DFT results

amorphous SiO2 with 4.1 OH per nm², reaction O-H* + MoO2Cl2 → O-MoO2Cl* + HCl at a full inhibitor layer of dichlorodimethylsilane (bound by SiMe2Cl2 + H* → SiC2H6Cl* + HCl; 2.8 per nm²), less one molecule per cell,, 1.45 nm² cell, gas at 10 Pa by transition-state theory on r²SCAN+rVV10 (remark: not checked against measurements; one patch of a glass that a learned potential made; the slab has a lower form; with estimated vibrations) -> log10 of the net rate per site in s⁻¹ at 250 °C, ignoring competing reactions -2.3, log10 of the net rate per site in s⁻¹ at 400 °C, ignoring competing reactions -1.9, log10 of the net rate per site in s⁻¹ at 550 °C, ignoring competing reactions -1.6